DFT results

With PBEsol+D3(BJ), we obtain for BaPbF6 [R-3] a computed Eg (direct) of 3.075 eV.
With LDA, we obtain for the YInSnBr6 (11-20) surface [P312] (14.8 Å thin film) a computed Eg of 2.70 eV.
Calculations on O-site Br (3-fold site) in ZnWO4 [P2/c] (1 in every 16 substituted) with HSE06 yield a ⟨dNN⟩ (dopant site, 3-fold coordination) of 2.758 angstrom and a ΔV/V (per-atom volumes) of 23.95 %.
With r²SCAN, we obtain for Ga-site Si (site 1 of 2) in InGa2As3 [C2221] (1 in every 8 substituted) a cell length a of 5.864 angstrom, a cell length b of 17.23 angstrom, a lattice parameter c of 5.849 angstrom, a ⟨dNN⟩ (dopant site, 4-fold coordination) of 2.424 angstrom and a ΔV/V (per-atom volumes) of 0.371 %.
With r²SCAN, we obtain for W-site Li in ω-WB2 (1 in every 16 substituted) a substitution energy of 0.37 eV.
With TASK, we obtain for Bi-site Te (site 1 of 2) in NaScBi2O6 [R3] (dopant: Te, 25%) (remark: doubtful) a net spin magnetic moment per cell of 0.998 μ_B and a maximum local spin moment of 0.173 μ_B.
With SevenNet-l3i5 (machine-learned potential), we obtain for Hf2Ta2NbC5 [I4/mmm] a ΔEf of -0.78 eV atom⁻¹.
Calculations on the MgAu2Sn (110) surface [Fm-3m] (4.8 Å thin film) with HSE06 yield an average DOS within approximately ±0.2 eV of the Fermi level of 0.309 states/eV per atom.